Computed values

amorphous InGaZnO4 of low density (5.53 g/cm³), In atom (neighbours O at 2.09, 2.14, 2.17, 2.19, 2.22 and 2.50 Å; nearest metal Zn at 2.96 Å; 4.31 Å from the defect) at an O vacancy holding one H (charge 0; as H on metal; the missing O was bonded to 3 In and 1 Ga; nearest metals Ga at 1.9 Å, In at 2.3 Å, In at 2.5 Å, In at 2.8 Å and In at 2.9 Å) by HSE06 on r²SCAN geometries (remark: a learned potential made the glass; this form is never the stable one in HSE06) -> integrated s spin density within the atom's PAW sphere 0.001 electrons, p spin population ρp inside the atom's PAW sphere 0.001 electrons, on-site d spin population (PAW sphere) 0.001 electrons